DD-RSH-CAM predicts that InScN<sub>2</sub> (space group R-3m) (+2.4% biaxial strain in the (0001) plane, other dimensions held) has a calculated min. direct gap of 2.949 eV.
PBEsol predicts that ZnMg<sub>3</sub>O<sub>4</sub> (space group P-6m2) (+3% uniaxial strain along [11-20], other dimensions held) has an E(ε) − E(0) of 5.281 meV atom⁻¹ and a σ<sub>uniaxial</sub> (tensile > 0) of 5.275 GPa.
HSE06+BSE predicts that delafossite AlCuO<sub>2</sub> (space group R-3m) (-2% uniaxial strain along [0001]) has an E<sub>b</sub> (lowest direct exciton) of 0.547 eV, a lowest bright exciton energy of 3.616 eV and a refractive index at λ = 589 nm from the Bethe–Salpeter equation of 2.459.
r2SCAN+D4 gives K2BrCl (space group P-6m2) a largest normal-mode wavenumber at the simulation cell's Brillouin-zone center of 156.4 1/cm.